First-principles data

HSE06-D3(BJ)//r2SCAN+rVV10 gives the reaction O-H* + BCl3 + MeNH2 → O-BCl2* + MeNH2·HCl (first ligand exchange) on (101) face of α-cristobalite (SiO2) bearing 4.9 single silanols (≡Si–OH) per square nanometre (cell area 1.63 nm²) a calculated gap of the thin slab with its surface states (before the step) of 7.75 eV, a highest occupied level of the slab (before the step, relative to vacuum) of -9.19 eV, a lowest unoccupied level of the slab (before the step, relative to vacuum) of -1.44 eV, a calculated gap of the thin slab with its surface states (after the step, with any gaseous product gone) of 7.44 eV, a highest occupied level of the slab (after the step, with any gaseous product gone, relative to vacuum) of -9.01 eV and a lowest unoccupied level of the slab (after the step, with any gaseous product gone, relative to vacuum) of -1.57 eV.